Calculations on Y4Te2Se3 (P-3m1) (spin-orbit: if heavy) with the Boltzmann equation for a metal (r2SCAN, scaled by Ziman's formula, with PBEsol's spin-orbit correction) yield a r2SCAN Ziman electron-phonon resistivity at 77 K, SOC-corrected where applicable of 37.09 uOhm cm.
Calculations on ScZr₃Pd₄Pt₈ (I4/mmm, #139) (spin-orbit: if heavy) with the Boltzmann equation for a metal (r2SCAN, scaled by Ziman's formula, with PBEsol's spin-orbit correction) yield a r2SCAN Ziman electron-phonon resistivity at 77 K, SOC-corrected where applicable of 1.33 uOhm cm.
With the Boltzmann equation for a metal (r2SCAN, scaled by Ziman's formula, with PBEsol's spin-orbit correction), we obtain for ordered Hf₀.₅Ti₀.₅N (P4/mmm, #123) a r2SCAN Ziman electron-phonon resistivity at 77 K, SOC-corrected where applicable of 3.08 uOhm cm.
Calculations on LiPtCu₆ (Fm3̄m, #225) (spin-orbit: if heavy) with the Boltzmann equation for a metal (r2SCAN, scaled by Ziman's formula, with PBEsol's spin-orbit correction) yield a r2SCAN Ziman electron-phonon resistivity at 77 K, SOC-corrected where applicable of 1.00 uOhm cm.
Calculations on ScHfB₄ (Immm, #71) (spin-orbit: if heavy) with the Boltzmann equation for a metal (r2SCAN, scaled by Ziman's formula, with PBEsol's spin-orbit correction) yield a r2SCAN Ziman electron-phonon resistivity at 77 K, SOC-corrected where applicable of 0.37 uOhm cm.
Calculations on HfSiTe (P4/nmm, #129) (spin-orbit: if heavy) with the Boltzmann equation for a metal (r2SCAN, scaled by Ziman's formula, with PBEsol's spin-orbit correction) yield a r2SCAN Ziman electron-phonon resistivity at 77 K, SOC-corrected where applicable of 2.11 uOhm cm.
Calculations on Ca₂Th₂N₃ (R3̄m, #166) (spin-orbit: if heavy) with the Boltzmann equation for a metal (r2SCAN, scaled by Ziman's formula, with PBEsol's spin-orbit correction) yield a r2SCAN Ziman electron-phonon resistivity at 77 K, SOC-corrected where applicable of 4.15 uOhm cm.
Calculations on PtTe (P63mc) (spin-orbit: if heavy) with the Boltzmann equation for a metal (r2SCAN, scaled by Ziman's formula, with PBEsol's spin-orbit correction) yield a r2SCAN Ziman electron-phonon resistivity at 77 K, SOC-corrected where applicable of 5.94 uOhm cm.
With the Boltzmann equation for a metal (r2SCAN, scaled by Ziman's formula, with PBEsol's spin-orbit correction), we obtain for TiW₃B₄ (Pmm2, #25) (spin-orbit: if heavy) a r2SCAN Ziman electron-phonon resistivity at 77 K, SOC-corrected where applicable of 1.81 uOhm cm.
With the Boltzmann equation for a metal (r2SCAN, scaled by Ziman's formula, with PBEsol's spin-orbit correction), we obtain for MgHf₂N₃ (P3̄m1, #164) (spin-orbit: if heavy) a r2SCAN Ziman electron-phonon resistivity at 77 K, SOC-corrected where applicable of 8.53 uOhm cm.
With the Boltzmann equation for a metal (r2SCAN, scaled by Ziman's formula, with PBEsol's spin-orbit correction), we obtain for Bi₃Te₄ (R3̄m, #166) a r2SCAN Ziman electron-phonon resistivity at 77 K, SOC-corrected where applicable of 46.14 uOhm cm.
Calculations on Co₉SnGe₈ (P6̄m2, #187) (spin-orbit: if heavy) with the Boltzmann equation for a metal (r2SCAN, scaled by Ziman's formula, with PBEsol's spin-orbit correction) yield a r2SCAN Ziman electron-phonon resistivity at 77 K, SOC-corrected where applicable of 1.46 uOhm cm.